crystal; space group; system; theory; remark; result
SrAu2Ga2; P4/nmm, no. 129; at 4 GPa; MS-PBEl; -; electronic density of states near the Fermi level (within about 0.2 eV) 0.411 states/eV per atom
Pb6Cd4Se4TeS5; Pm, no. 6; -; PBEsol; -; cell volume per atom 25.0 A^3/atom
HfMo2Se2Te4; P3m1, no. 156; -; SCAN+rVV10; doubtful: it includes the strain energy of another functional's geometry; enthalpy of formation -0.56 eV per atom
ordered Zn0.75Hg0.25Se; Pmm2, no. 25; ordered Pm structure; SevenNet-0 (machine-learned potential); -; cell volume per atom 25.3 A^3/atom
Al6P3AsSb2; P3m1, no. 156; lattice parameters set to Ga6P3AsSb2 values; r²SCAN; -; bulk modulus B 76 GPa
Ag9Au; P4/m, no. 83; -; r²SCAN; -; electronic density of states near the Fermi level (within about 0.2 eV) 0.256 states/eV per atom
CsMg3CdSb3; Pmm2; -; r2SCAN+D3(BJ); -; harmonic average of the effective mass of holes over crystal directions 0.344 m₀
AuCu2Sn3; P63/mmc; -; r²SCAN; -; electronic density of states near the Fermi level (within about 0.4 eV) 0.312 states/eV per atom
Nb2SnSe6; C2/m, no. 12; -; r2SCAN+rVV10; -; average nearest-neighbor distance at the 3-coordinate Se site 2.644 Å
LuCu2O4; I41/a; -2% uniaxial strain along [001]; SevenNet-l3i5 (machine-learned potential); -; "strain energy per atom 3.964 meV/atom; uniaxial stress σ (positive in tension) -5.936 GPa"
Ta5Hf4Ni; P4/mmm, no. 123; -; PET-OMat-S (machine-learned potential); -; cell volume per atom 19.2 A^3/atom
V3Mn4Ga; Pmmm, no. 47; -; PBEsol; -; cell volume per atom 11.6 A^3/atom